calcium manganese rhodium arsenide (CaMnRhAs₂) [I4̄m2] | r²SCAN | mean Bader atomic volume of calcium 14.0 Å^3 | mean Bader atomic volume of manganese 12.2 Å^3 | mean Bader atomic volume of rhodium 19.9 Å^3 | mean Bader atomic volume of arsenic 23.7 Å^3
magnesium platinum copper silicide (Mg₂Pt₄CuSi₃) [P4̄m2] | r²SCAN | mean Bader atomic volume of magnesium 6.3 Å^3 | mean Bader atomic volume of platinum 24.9 Å^3 | mean Bader atomic volume of copper 12.3 Å^3 | mean Bader atomic volume of silicon 12.5 Å^3
Pd₃Cu₅Au₃ intermetallic [Cm] | r²SCAN | mean Bader atomic volume of palladium 15.4 Å^3 | mean Bader atomic volume of copper 11.3 Å^3 | mean Bader atomic volume of gold 17.7 Å^3
SrIrPd2Ga4 [R-3m] | r²SCAN | mean Bader atomic volume of strontium 20.6 Å^3 | mean Bader atomic volume of iridium 19.1 Å^3 | mean Bader atomic volume of palladium 20.6 Å^3 | mean Bader atomic volume of gallium 16.7 Å^3
cesium technetium fluoride (CsTc₂F₁₁) [Ibam] | r²SCAN | mean Bader atomic volume of cesium 37.4 Å^3 | mean Bader atomic volume of technetium 9.3 Å^3 | mean Bader atomic volume of fluorine 16.2 Å^3
neptunium selenide (Np₃Se₄) [I4̄3d] | r²SCAN | mean Bader atomic volume of neptunium 21.7 Å^3 | mean Bader atomic volume of selenium 27.6 Å^3
cesium actinium hafnium sulfide (CsAcHfS₄) [P2₁/m] | r2SCAN+rVV10 | mean Bader atomic volume of cesium 40.0 Å^3 | mean Bader atomic volume of actinium 25.2 Å^3 | mean Bader atomic volume of hafnium 14.4 Å^3 | mean Bader atomic volume of sulfur 36.2 Å^3
Ba₂RhZn₂ intermetallic [C2/m] | r²SCAN | mean Bader atomic volume of barium 30.8 Å^3 | mean Bader atomic volume of rhodium 29.9 Å^3 | mean Bader atomic volume of zinc 28.3 Å^3
lanthanum aluminum nitride (La₂AlN₃) [C2/c] | r²SCAN | mean Bader atomic volume of lanthanum 19.2 Å^3 | mean Bader atomic volume of aluminum 3.8 Å^3 | mean Bader atomic volume of nitrogen 16.6 Å^3
barium borate (BaB₂O₄) [Pbcn] | r²SCAN | mean Bader atomic volume of barium 24.5 Å^3 | mean Bader atomic volume of boron 1.7 Å^3 | mean Bader atomic volume of oxygen 17.7 Å^3
Ca₂Ni₂Al intermetallic [C2/c] | r²SCAN | mean Bader atomic volume of calcium 14.4 Å^3 | mean Bader atomic volume of nickel 25.4 Å^3 | mean Bader atomic volume of aluminum 17.7 Å^3
ScIr4Zn8 [I4/mmm] | r²SCAN | mean Bader atomic volume of scandium 11.9 Å^3 | mean Bader atomic volume of iridium 20.5 Å^3 | mean Bader atomic volume of zinc 13.1 Å^3
CaLa3Co [Pm-3m] | r²SCAN | mean Bader atomic volume of calcium 29.4 Å^3 | mean Bader atomic volume of lanthanum 38.8 Å^3 | mean Bader atomic volume of cobalt 28.8 Å^3
calcium rhodium phosphide (Ca₄Rh₈P₇) [P2₁/m] | r²SCAN | mean Bader atomic volume of calcium 12.7 Å^3 | mean Bader atomic volume of rhodium 18.2 Å^3 | mean Bader atomic volume of phosphorus 17.5 Å^3
krausite (KFe(SO₄)₂·H₂O) | r2SCAN+U | mean Bader atomic volume of potassium 19.5 Å^3 | mean Bader atomic volume of iron 7.5 Å^3 | mean Bader atomic volume of hydrogen 1.9 Å^3 | mean Bader atomic volume of sulfur 3.5 Å^3 | mean Bader atomic volume of oxygen 15.6 Å^3
CrCuSr₂O₃S [P4/nmm] | r²SCAN | mean Bader atomic volume of strontium 16.2 Å^3 | mean Bader atomic volume of copper 12.5 Å^3 | mean Bader atomic volume of chromium 8.3 Å^3 | mean Bader atomic volume of oxygen 13.5 Å^3 | mean Bader atomic volume of sulfur 22.9 Å^3
CaAl2SiO6 [P21/c] | r²SCAN | mean Bader atomic volume of calcium 11.3 Å^3 | mean Bader atomic volume of aluminum 3.4 Å^3 | mean Bader atomic volume of silicon 2.8 Å^3 | mean Bader atomic volume of oxygen 14.2 Å^3
Ti₆FeZn₂ intermetallic [P6̄2m] | r²SCAN | mean Bader atomic volume of titanium 13.1 Å^3 | mean Bader atomic volume of iron 20.6 Å^3 | mean Bader atomic volume of zinc 21.7 Å^3
La₆CoRu₂ intermetallic [P2₁/c] | r²SCAN | mean Bader atomic volume of lanthanum 29.3 Å^3 | mean Bader atomic volume of cobalt 23.7 Å^3 | mean Bader atomic volume of ruthenium 32.5 Å^3
Cs₅Hg₁₉ intermetallic [I4/m] | r²SCAN | mean Bader atomic volume of cesium 37.0 Å^3 | mean Bader atomic volume of mercury 32.5 Å^3
lanthanum yttrium selenide (LaY₄Se₆) [Cmcm] | r2SCAN+rVV10 | mean Bader atomic volume of lanthanum 22.1 Å^3 | mean Bader atomic volume of yttrium 15.8 Å^3 | mean Bader atomic volume of selenium 32.4 Å^3
manganese iron arsenide (MnFeAs) [P6̄2m] | r²SCAN | mean Bader atomic volume of manganese 11.7 Å^3 | mean Bader atomic volume of iron 11.9 Å^3 | mean Bader atomic volume of arsenic 18.9 Å^3
Sr₂Mg₅Zn₅ intermetallic [Pmmm] | r²SCAN | mean Bader atomic volume of strontium 21.8 Å^3 | mean Bader atomic volume of magnesium 11.2 Å^3 | mean Bader atomic volume of zinc 33.3 Å^3
Hg₂Rb₂Te₂Se [C2/m] | r2SCAN+rVV10 | mean Bader atomic volume of rubidium 30.6 Å^3 | mean Bader atomic volume of mercury 28.9 Å^3 | mean Bader atomic volume of tellurium 48.3 Å^3 | mean Bader atomic volume of selenium 37.2 Å^3
rubidium silver titanium fluoride (RbAg₂TiF₈) [P1̄] | r²SCAN | mean Bader atomic volume of rubidium 25.5 Å^3 | mean Bader atomic volume of silver 19.8 Å^3 | mean Bader atomic volume of titanium 6.5 Å^3 | mean Bader atomic volume of fluorine 15.2 Å^3
Li3PaI7 [Cm] | r2SCAN+rVV10 | mean Bader atomic volume of lithium 4.5 Å^3 | mean Bader atomic volume of protactinium 22.5 Å^3 | mean Bader atomic volume of iodine 53.8 Å^3
Ta₃Nb₃Rh₂ intermetallic [Pmm2] | r²SCAN | mean Bader atomic volume of tantalum 16.1 Å^3 | mean Bader atomic volume of niobium 15.2 Å^3 | mean Bader atomic volume of rhodium 21.0 Å^3
ferric borate (FeBO₃) [P6₃/mmc] | r2SCAN+U | mean Bader atomic volume of iron 7.8 Å^3 | mean Bader atomic volume of boron 1.6 Å^3 | mean Bader atomic volume of oxygen 15.7 Å^3
La2Ni3ZnSi4 [P-4m2] | r²SCAN | mean Bader atomic volume of lanthanum 19.9 Å^3 | mean Bader atomic volume of nickel 14.9 Å^3 | mean Bader atomic volume of zinc 14.2 Å^3 | mean Bader atomic volume of silicon 16.7 Å^3
barium cerium zinc phosphide (BaCe₂ZnP₄) [Cmcm] | r2SCAN+rVV10 | mean Bader atomic volume of barium 27.2 Å^3 | mean Bader atomic volume of cerium 19.7 Å^3 | mean Bader atomic volume of zinc 13.9 Å^3 | mean Bader atomic volume of phosphorus 29.5 Å^3
rubidium potassium calcium chloride (Rb₂KCaCl₅) [Immm] | r2SCAN+rVV10 | mean Bader atomic volume of rubidium 28.3 Å^3 | mean Bader atomic volume of potassium 26.1 Å^3 | mean Bader atomic volume of calcium 12.3 Å^3 | mean Bader atomic volume of chlorine 37.0 Å^3
Y₄In₃ intermetallic [R3̄] | r²SCAN | mean Bader atomic volume of yttrium 19.5 Å^3 | mean Bader atomic volume of indium 38.2 Å^3